Computed values

r2SCAN meta-GGA run on BaPd3 (space group R-3m) finished: minimum Pd–Pd interatomic distance = 2.72 angstrom, shortest Ba–Pd distance = 3.20 angstrom
r2SCAN meta-GGA run on orthorhombic ordered SrMg2.5Zn2.5 (space group Pmmm) finished: absorption cross section per unit volume of a small sphere in water from 400 to 700 nm = 16 μm²/μm³, absorption cross section per unit volume of a small sphere in water from 700 to 1350 nm = 4.5 μm²/μm³
r2SCAN meta-GGA run on monoclinic Zr5NbN6 (space group C2/m) finished: real part ε1 of the complex permittivity for 633 nm light = -17, absorptive part ε2 of the complex permittivity for 633 nm light = 4.6
r2SCAN+rVV10 run on monoclinic C10H8ClN3O4 (space group P21) finished: mean Bader atomic volume of carbon = 9.5 Å³, mean Bader atomic volume of hydrogen = 4.6 Å³, mean Bader atomic volume of oxygen = 16.8 Å³, mean Bader atomic volume of nitrogen = 11.7 Å³, mean Bader atomic volume of chlorine = 28.3 Å³
r2SCAN + spin-orbit coupling run on cubic ScMgFe4 (space group F-43m) finished: spin magnetization = 1.18 T
r2SCAN meta-GGA run on monoclinic TaPdAu4 (space group C2/m) finished: CIE L* = 76, CIELAB a* (+ red, − green) = 3, color parameter b* = -4, chroma (C*ab) = 5
r2SCAN meta-GGA run on Zr2SnSb2 (space group P4/mbm), 121Sb Mössbauer spectrum finished: Sb Mössbauer isomer shift with respect to InSb = 0.65 mm/s, quadrupole coupling eQV_zz at the Sb site = -4.76 mm/s, main component Vzz of the EFG tensor at Sb = 10.9 ×10²¹ V/m², asymmetry parameter η of the Sb EFG tensor = 0.24
r2SCAN shifted to the HSE06 gap run on tetragonal CaSeO4 (space group I41/a) finished: refractive index extrapolated to infinite wavelength = 1.77, high-frequency dielectric constant ε∞ = 3.15, index of refraction n for 589 nm light = 1.80, optical anisotropy Δn in the long-wavelength limit = 0.036, birefringence Δn at 589 nm = 0.038, Abbe number = 56
r2SCAN+rVV10 shifted to the HSE06 gap run on monoclinic TbErCl6 (space group C2) finished: n(589 nm, E ⊥ ab) = 1.74, index of refraction along a at a wavelength of 589 nm = 1.77, nb(589 nm) = 1.77
r2SCAN+rVV10 run on monoclinic Tl2CeU2Se6 (space group C2/m) finished: saturation magnetic polarisation Js = 0.20 T, spin polarization at the Fermi level = 100 %
r2SCAN+rVV10 run on monoclinic La5S7 (space group C2/m) finished: 5d orbital population per La atom (occupied states) = 1.8, 4f orbital population per La atom (occupied states) = 0.2, occupied La 4f band center relative to the Fermi level = -3.32 eV, 3p orbital population per S atom (occupied states) = 4.6, occupied S 3p band center relative to the Fermi level = -3.86 eV
r2SCAN shifted to the HSE06 gap run on Ni2In-type SrH2 finished: refractive index extrapolated to infinite wavelength = 2.01, high-frequency dielectric constant ε∞ = 4.04, index of refraction n for 589 nm light = 2.09, optical anisotropy Δn in the long-wavelength limit = 0.068, birefringence Δn at 589 nm = 0.084, threshold energy for direct absorption of 1 per micrometer = 3.97 eV
r2SCAN+rVV10 run on trigonal YbTc2O8 (space group P-3m1) finished: density of states at the Fermi level = 0.36 per eV per atom
r2SCAN meta-GGA run on hexagonal CaRh6SiSb3 (space group P-6m2) finished: ε2^inter(3 eV) = 14, ε2^inter(5 eV) = 7.8
r2SCAN meta-GGA run on tetragonal K4CaUSi4O14 (space group P-4n2) finished: main component Vzz of the EFG tensor at Ca = 2.11 ×10²¹ V/m², asymmetry parameter η of the Ca EFG tensor = 0.00, Ca quadrupolar coupling constant CQ (absolute value) = 2.08 MHz, highest ν_NQR(Ca) = 0.446 MHz, main component Vzz of the EFG tensor at U = 81.4 ×10²¹ V/m², asymmetry parameter η of the U EFG tensor = 0.00
r2SCAN meta-GGA run on Hf2Ni2Cu3 (space group C2/m) finished: shortest Ni–Cu distance = 2.39 angstrom, shortest Hf–Ni distance = 2.59 angstrom
r2SCAN meta-GGA run on BaPdCu5P2 (space group P4/mmm) finished: density of states at the Fermi level = 0.36 per eV per atom
r2SCAN meta-GGA run on IrP3O9 (space group P-1) finished: electron mass 15° off the [111] direction = 2.1 m0, me* (18° from [100]) = 3.5 m0, conduction-band effective mass at 19° to the b direction = 5.9 m0
r2SCAN meta-GGA run on orthorhombic Mg3RhPd (space group Cmcm) finished: C44 = 66.3 GPa, C55 = 45.9 GPa, C66 = 66.1 GPa
r2SCAN meta-GGA run on monoclinic La5Ga5Al2 (space group C2/m) finished: Fermi-level DOS projected onto La 5d orbitals (per eV per La atom) = 0.76, Fermi-level DOS projected onto La 4f orbitals (per eV per La atom) = 0.082, Fermi-level DOS projected onto Ga 4s orbitals (per eV per Ga atom) = 0.021, Fermi-level DOS projected onto Ga 4p orbitals (per eV per Ga atom) = 0.37, Fermi-level DOS projected onto Al 3p orbitals (per eV per Al atom) = 0.23
HSE06 hybrid DFT run on monoclinic K2NaUBr8 (space group P2/m) finished: theoretical direct band gap = 1.75 eV
r2SCAN+rVV10 run on monoclinic C8H6AgN3O2 (space group P21/c) finished: cell volume per atom = 10 Å³ per atom
HSE06 hybrid DFT run on trigonal RbAl(SeO4)2 (space group P-3) finished: theoretical energy band gap = 5.9 eV
r2SCAN meta-GGA run on cubic MgAgZnAl (space group F-43m) finished: absorption cross section per unit volume of a small sphere in water from 400 to 700 nm = 6.5 μm²/μm³, absorption cross section per unit volume of a small sphere in water from 700 to 1350 nm = 2.2 μm²/μm³